crystal & symmetry & method & result \\
\hline
Ti$_{4}$SnBi & No. 12 & DFT (r2SCAN) & μ$_{0M}$ 0.14 T; spin polarization ratio at the Fermi level 63 % \\
Ba$_{2}$PtCuAl$_{4}$ & No. 38 & DFT (r2SCAN) & density of states at the Fermi level 0.50 per eV per atom \\
Fe$_{4}$RhAu & No. 216 & DFT (r2SCAN) & slope of ln(magnetic moment) vs. ln(volume) 0.49; bulk modulus 183 GPa \\
BiMgO(PO$_{4}$) & No. 14 & r2SCAN + SOC & r2SCAN band gap with spin-orbit coupling 3.96 eV \\
Rb5AsS4F2 & Amm2 & r2SCAN+rVV10 & m$_{e}$* (DOS) 1.1 m_0; effective density of states in the conduction band at 300 K 2.9e+19 per cm³; energy distance from the lowest conduction band to the next 1.56 eV; m$_{h}$* 7.3 m_0; effective hole mass for density of states calculations 8.3 m_0; effective density of states for holes at T = 300 K 6e+20 per cm³ \\
RuO(PO4) & C2/c & r2SCAN shifted to the HSE06 gap & calculated absorption onset relative to the band gap 0.01 eV; absorption threshold for vertical transitions at α = 10 μm⁻¹ 2.09 eV; ideal solar cell efficiency η (thickness L = 0.5 μm, direct absorption) 26.4 % \\
La$_{3}$AtO$_{7}$ & No. 63 & r2SCAN shifted to the HSE06 gap + SOC & long-wavelength refractive index 2.26; electronic part of the relative permittivity (ε$_{el}$) 5.11; refractive index n (λ = 589 nm) 2.53; long-wavelength birefringence 0.021; refractive-index anisotropy at 589 nm 0.211; absorption threshold for vertical transitions at α = 1 μm⁻¹ 2.27 eV \\
K4AgU3S8 & R-3m & r2SCAN+rVV10 & U local moment 2.15 μ_B \\
Fe$_{3}$Ni$_{4}$Zn & No. 47 & DFT (r2SCAN) & optical dielectric constant (real part, 633 nm) -5.9; optical dielectric constant (imaginary part, 633 nm) 24 \\
Y12Co6Si & Im-3 & DFT (r2SCAN) & formation energy from the elements -0.14 eV per atom \\
CdInBr$_{3}$ & No. 62 & r2SCAN+rVV10 & elastic stiffness constant C$_{44}$ 11.4 GPa; elastic stiffness constant C$_{55}$ 10.3 GPa; elastic stiffness constant C$_{66}$ 16.6 GPa \\
Al3Ge & Pm-3m & DFT (r2SCAN) & partial DOS of Al 3p states at E$_{F}$ per eV and Al atom 0.23; partial DOS of Ge 4s states at E$_{F}$ per eV and Ge atom 0.099; partial DOS of Ge 4p states at E$_{F}$ per eV and Ge atom 0.21 \\
KLiMnBr4 & P21/m & r2SCAN+U+rVV10 & mean Bader charge on potassium atoms 0.86 e; mean Bader charge on lithium atoms 0.90 e; mean Bader charge on manganese atoms 1.30 e; mean Bader charge on bromine atoms -0.77 e \\
Co2Ni5Pt4 & C2/m & DFT (r2SCAN) & NN Ni–Ni separation 2.46 Å; minimum Co–Ni interatomic distance 2.48 Å; minimum Ni–Pt interatomic distance 2.53 Å \\
RbPu2Br5 & I4/mcm & r2SCAN+rVV10 & magnetic moment 1.50 Bohr magnetons per atom \\
spinel magnesium indium selenide & - & r2SCAN+rVV10 & valence-band separation E$_{v1}$ − E$_{v2}$ 0.00 eV \\